Simulation summary

formula & case & functional & remark & result \\
\hline
reaction Ru(C6H6)(chd)(g) → Ru(s) + 2 C6H6(g) + H2(g) & chd: 1,3-cyclohexadiene & optB88-vdW//rev-vdW-DF2 & this method missed its lab check, putting depositions too far uphill & electronic reaction energy -1.18 eV; reaction free energy with each gas at 1 bar (200 °C) -2.71 eV; reaction free energy with each gas at 1 bar (300 °C) -2.98 eV; reaction free energy with each gas at 1 bar (400 °C) -3.25 eV \\
L12 Al$_3$Sc Σ5 (210)[001] STGB containing Mo substituted for Al & areal solute density 0.89 atoms/nm² & PBEsol & not checked against measurements & segregation energy from the same sort of site in bulk Al3Sc (negative if bound) (most stable site) -0.79 eV \\
NiSi (amorphous) & quenched from the melt, no thermal motion & LDA + Kubo-Greenwood on PBEsol geometries & the same calculation in r2SCAN missed its lab check on glasses; a learned potential made the glass & residual resistivity 158 μΩ cm \\
Ti-substituted Mo(100) (one host atom replaced in the top layer) & - & BEEF-vdW on rescaled rev-vdW-DF2 geometries & the same calculation in rev-vdW-DF2 missed its lab check on pure metals; a whole plane shifted sideways, so it may depend on the slab's size & substitution energy (Ti taken from solid Ti, Mo returned to solid Mo) -0.97 eV; segregation energy (from the like site 4.6 Å deep, negative if this site is favored) -0.44 eV \\